Computed values

1. Mg2WO5 (magnesium tungsten oxide) [Cmcm]: r2SCAN meta-GGA magnetization M 0.00 μ_B/atom
2. Ga4SnO8 (gallium tin oxide) [C2/m]: HSE06 hybrid DFT theoretical minimum direct band gap 4.09 eV
3. Se8S [P1]: r2SCAN meta-GGA magnetization M 0.00 μ_B/atom
4. AgBaCuSiTe4 [I-4], temperature: 300: Boltzmann equation in PET-MAD, on a structure that the potential relaxed and DFT didn't mean ratio of phonon linewidth to phonon frequency at room temperature from the Boltzmann equation with MLIP force constants 8.13 %
5. BeSiB2As4 [I-4], (110) surface: r2SCAN meta-GGA (remark: may be polar) surface energy γ 1.22 J/m2
6. CaYMgSi2 (calcium yttrium magnesium silicide) [Pnma]: r2SCAN meta-GGA magnetization M 0.00 μ_B/atom
7. Sr4TiMo3O12 (strontium titanium molybdenum oxide) [P4/mmm], wavelength: 633, thickness: 10: r2SCAN meta-GGA lowest principal plasma energy 0.05 eV, second-highest principal plasma energy divided by the highest 1, width of the transparency window above the lowest plasmon 0.27 eV, optical reflectance for 633 nm light 67 %, −ε′/ε″ (633 nm) 1.45, L* 72
8. TiSe3 (titanium selenide) [P21/m]: HSE06 hybrid DFT theoretical bandgap energy 0.51 eV
9. KTa2RuTe3 [Pm]: vdW-DF3-opt2 magnetization M 0.00 μ_B/atom
10. CsCl-type ScCo: r2SCAN meta-GGA magnetization M 0.00 μ_B/atom
11. (NO)(PF6) [P21]: r2SCAN+rVV10 mean atomic volume 11.5 A^3/atom
12. ordered K1.5Na1.5Bi [P-4m2]: r2SCAN+rVV10, from the elastic constants polycrystalline longitudinal sound velocity 2.90 km/s, S-wave velocity VS of the polycrystalline aggregate 1.69 km/s, Debye temperature θD calculated from elastic constants 174 K